a Hg$_{0.375}$Zn$_{0.375}$Cd$_{0.25}$S/Hg$_{0.3125}$Zn$_{0.5}$Cd$_{0.1875}$S heterostructure on a (001) ZnSe substrate was studied in HSE06 + spin-orbit coupling, where its conduction-band edge of Hg$_{0.3125}$Zn$_{0.5}$Cd$_{0.1875}$S above that of Hg$_{0.375}$Zn$_{0.375}$Cd$_{0.25}$S equals 0.187 eV, its valence-band edge of Hg$_{0.375}$Zn$_{0.375}$Cd$_{0.25}$S above that of Hg$_{0.3125}$Zn$_{0.5}$Cd$_{0.1875}$S equals 0.084 eV, its calculated band gap of Hg$_{0.375}$Zn$_{0.375}$Cd$_{0.25}$S equals 1.638 eV and its calculated band gap of Hg$_{0.3125}$Zn$_{0.5}$Cd$_{0.1875}$S equals 1.909 eV.

Within HSE06 + spin-orbit coupling, In0.3125Al0.6875P/In0.3125Al0.0625Ga0.625P on In0.3125Al0.6875P(001) is found to have a conduction-band edge of In$_{0.3125}$Al$_{0.0625}$Ga$_{0.625}$P above that of In$_{0.3125}$Al$_{0.6875}$P of 0.292 eV, a valence-band edge of In$_{0.3125}$Al$_{0.6875}$P above that of In$_{0.3125}$Al$_{0.0625}$Ga$_{0.625}$P of -0.323 eV, a calculated band gap of In$_{0.3125}$Al$_{0.6875}$P of 2.186 eV and a calculated band gap of In$_{0.3125}$Al$_{0.0625}$Ga$_{0.625}$P of 2.154 eV.

Within HSE06 + spin-orbit coupling, an AlAs/Al$_{0.375}$In$_{0.625}$P heterostructure on a (001) GaAs substrate is found to have a conduction-band edge of Al0.375In0.625P above that of AlAs of 0.132 eV, a valence-band edge of AlAs above that of Al0.375In0.625P of 0.082 eV, a calculated band gap of AlAs of 1.971 eV and a calculated band gap of Al0.375In0.625P of 2.185 eV.

AlAs0.5P0.5/In0.0625Ga0.9375As0.4375P0.5625 on GaAs0.25P0.75(001) was studied in HSE06 + spin-orbit coupling, where its conduction-band edge of In$_{0.0625}$Ga$_{0.9375}$As$_{0.4375}$P$_{0.5625}$ above that of AlAs$_{0.5}$P$_{0.5}$ equals 0.541 eV, its valence-band edge of AlAs$_{0.5}$P$_{0.5}$ above that of In$_{0.0625}$Ga$_{0.9375}$As$_{0.4375}$P$_{0.5625}$ equals -0.579 eV, its calculated band gap of AlAs$_{0.5}$P$_{0.5}$ equals 1.944 eV and its calculated band gap of In$_{0.0625}$Ga$_{0.9375}$As$_{0.4375}$P$_{0.5625}$ equals 1.907 eV.